## NaLuTe2 (space group R-3m)
GGA-PBEsol results
remark: without LO-TO splitting
highest-frequency Γ mode without LO–TO splitting: 159 cm-1

## Co$_{2}$Ni$_{2}$GePb (space group P4mm)
GGA-PBEsol results
magnetic moment per atom: 0.22 μ_B/atom